DFT results

When a surface Zr atom (bonded to 6 O, and to O of the adsorbate; 1.3 Å below the adsorbate-free surface's top heavy atom) beside intact adsorbed CO2 on pristine monoclinic ZrO$_{2}$($\bar{1}$11) (coverage 0.75 per nm²) is calculated with r²SCAN+rVV10, the length of the shortest zirconium–oxygen bond is 2.12 Å, the longest Zr–O bond length is 2.25 Å and the d(Zr–O_ads) is 2.22 Å.
We ran DD-r²SCAN on Pd on Ge's site in rutile GeO2 [P42/mnm] (net spin 0 μB at charge 0 and 1 μB at charge -1) (remark: such values missed their lab check) and found that its vertical emission energy for recombination of a conduction band electron with the defect in charge state 0 is 0.54 eV, its vertical optical transition energy for electron ionization at q = -1 is 2.81 eV, its vertical emission energy for radiative capture of a hole by the defect in charge state -1 is 2.19 eV and its vertical photoionisation energy for hole release from charge state 0 is 4.46 eV.
We ran RPBE//rev-vdW-DF2 on SiH2I2 adsorbed on Co/Si-terminated CoSi(100) precovered with 2.6 acac per nm² (1.56 nm² cell, acac: acetylacetonate) (remark: the same calculation in rev-vdW-DF2 missed its lab check on clean surfaces; it may split as it lands; an adsorbate has partly split; an adsorbed state may be short-lived; the clean surface's cell may differ in width) and found that its adsorption energy difference from the bare surface (positive if weaker) is 1.41 eV.
When t-phase (P42/nmc) HfO$_{2}$ with La and Y dopants on 3.12% and 3.12% of the cation sites and compensating vacancies on 1.56% of the O sublattice (stress-free, one quasi-random Hf30LaYO63 cell) is calculated with DFT (LDA) (remark: the same calculation in r2SCAN+rVV10 missed its lab check; the tetragonal cell is distorted, and is tetragonal only on average), the energy above the polar orthorhombic phase (Pca2_1) is 14.2 meV per formula unit.
When an O atom (neighbours Ga at 1.85 Å (which has 4 O), Ga at 1.88 Å (5 O), Zn at 1.95 Å (4 O)) in a-Ga-Zn-O (cation ratio Ga:Zn = 1:1) (defect-free, quenched sample 1, 1 eV broadening, energy scale calibrated to ZnO's measured peak) is calculated with r²SCAN with a full core hole (remark: not checked against measurements; a learned potential made the glass), the cross section at the 1st of 3 maxima in the O K-edge NEXAFS spectrum is 1.04 Mb, the maximum cross-section σ$_{max}$ of O K-edge absorption peak 2 of 3 is 1.29 Mb and the peak absorption cross section σ$_{peak}$ at the oxygen K edge (3rd peak out of 3) is 0.74 Mb.
When those unreacted O-H bonds that were held in place (4 per cell) around the step Hf-O-H* + SiMe3(NMe2) → Hf-O-SiMe3* + HNMe2 (earlier: HfCl4 binds at O-H and loses Cl as HCl, then H2O replaces the grafted group's Cl with OH, releasing HCl (three times)) on SiO$_{2}$(101) (α-cristobalite, 4.9 single silanols/nm²) (1.6 nm² cell) is calculated with finite-field PBEsol (remark: not checked against measurements; another conformer than in r2SCAN+rVV10; each bond is taken as a local mode), the summed IR stretch intensity (before the step, E ⊥ surface) is 298 km/mol.
We ran HSE06 on r²SCAN geometries on an In atom (bonded to 5 O at 2.02 to 2.25 Å) in a-In-Zn-O (cation ratio In:Zn = 1:5) (defect-free, quenched sample 3) (remark: such values missed their lab check, which had only other elements; a learned potential made the glass) and found that its ¹¹⁵In quadrupolar coupling constant C_Q is -192 MHz.
We ran rev-vdW-DF2 on SiF$_{2}$N(CH$_{3}$)$_{2}$ on the Si-terminated ZrSi$_{2}$(021) surface (axes c < a < b) and found that its Bader net charge Q$_{ads}$ is -0.30 e, its ΔΦ (after minus before adsorption) at one adsorbate per 0.92 nm² is -0.44 eV and its maximum harmonic vibrational wavenumber of the adsorbate is 3026 cm-1.
We ran PBEsol on rescaled r²SCAN geometries on a single O atom inserted into amorphous Cu$_{50}$Zr$_{50}$ (mean over cells, without zero-point energy) (remark: not checked against measurements; a site's energy may be too low, if the glass itself settled; a most stable site has a host atom moved to another place, and a lower one may have been missed; a learned potential made the glass) and found that its energy of solution per solute atom at the most favorable site with respect to gas-phase triplet O$_{2}$ is -5.69 eV.
When Au interface diffusion at the Rh(111) ∥ α-Al$_{2}$O$_{3}$(0001) CSL interface (Al-terminated) (matched at 3:1 surface cells, rotated by 30°, Al2O3 strained by -2.2% and -2.2%) is calculated with DFT-PBEsol (remark: the same calculation in r2SCAN missed its lab check; an idealized interface; the cell's two interfaces act on each other across the thin layer), the ΔE for moving the solute from its most stable bulk Rh site to the segregation site (negative = downhill) is -0.24 eV.
When the (1 1 0) face of copper dialuminide (CuAl$_{2}$) [I4/mcm] (C16 structure, 16.9 Å slab, relaxed in the 1×1 cell, cut between atomic planes 1.35 Å apart, with 1 Al per cell outermost on one side and 2 Al per cell on the other, on the side cut with 1 Al per cell outermost, for the Al atom 1.21 Å below the outermost atom) is calculated with DFT (r2SCAN), the outward displacement from the ideal bulk position is -0.03 Å, the lateral displacement relative to the bulk-terminated position is 0.00 Å, the net Bader charge is 1.12 e and the shortest Al-Cu interatomic distance is 2.542 Å.
When the $\mathrm{B_{P}}$ defect in ordered Ga$_{0.25}$Al$_{0.75}$P [P$\bar{4}$3m] (an ordered alloy) is calculated with DFT (r2SCAN), the nearest-neighbour distance d$_{NN}$ of B (neighbour: Ga), charge +1 is 2.27 Å, the distance of the B atom from the lattice site, charge +1 is 0.05 Å, the nearest-neighbour distance d$_{NN}$ of B (neighbour: Ga), charge 0 is 2.13 Å, the distance of the B atom from the lattice site, charge 0 is 0.07 Å, the nearest-neighbour distance d$_{NN}$ of B (neighbour: Ga), charge -1 is 2.08 Å and the distance of the B atom from the lattice site, charge -1 is 0.08 Å.
When the reaction SiH4(g) → SiH3* + H* (dissociative adsorption) at the two atoms of one dimer (bare Ge and bare Ge) on clean silicon(001)-2×1 with its top two layers of germanium (2.36 nm² cell) is calculated with transition-state theory on rev-vdW-DF2//r²SCAN+rVV10 (remark: r2SCAN+rVV10 missed its lab check on barriers), the common logarithm of the rate constant in s⁻¹ for the adsorbed reactant to cross the barrier at 800 °C is 8.2.
We ran r²SCAN on HSE06 geometries on the $\mathrm{W_{Hf}}$–$\mathrm{La_{Hf}}$ complex in m-hafnium dioxide (charge -2, spin 3/2, about C1 symmetry, nucleus: La with 7 O at 2.24 to 2.48 Å, part of the defect, 3.83 Å from the atom with the most spin) (remark: hardly checked against measurements for such a metal; the isotropic part lacks core polarization) and found that its A$_{iso}$(¹³⁹La) is 4.02 MHz and its ¹³⁹La dipolar hyperfine term A$_{dip}$ (A∥ = A$_{iso}$ + 2A_dip) is -0.42 MHz.
We ran RPBE on a 4-atom Au cluster on TiN(111), with a full layer of F in the places of the next N (lowest form found, unreacted with the surface) (remark: the same calculation in r2SCAN+rVV10 missed its lab check; the intact adatom is only metastable; a larger cell may hold a lower, longer shape; rests on an intact structure that is metastable against reacting with the surface; an idealized termination) and found that its E$_{b}$/n relative to isolated adatoms (positive = attractive) is 1.29 eV and its detachment energy of one atom to an isolated adatom is 1.99 eV.
When the reaction Ru(C2H5)Cp(CO)2* → RuCp(CO)2* + C2H5* on Ru(10-15) precovered with 11.8 H per nm² (1.69 nm² cell) is calculated with harmonic transition-state theory on optB88-vdW//rev-vdW-DF2 (remark: the same calculation in rev-vdW-DF2 missed its lab check on clean surfaces' barriers; may be too fast, as any rise to the separated fragments isn't counted), the log10 of the forward rate constant in s⁻¹ at 200 °C is 7.4, the log10 of the forward rate constant in s⁻¹ at 300 °C is 8.3, the log10 of the forward rate constant in s⁻¹ at 400 °C is 8.9 and the base-10 logarithm of the reaction probability per incident gas molecule at 300 °C, if not blocked by the layer is 0.0.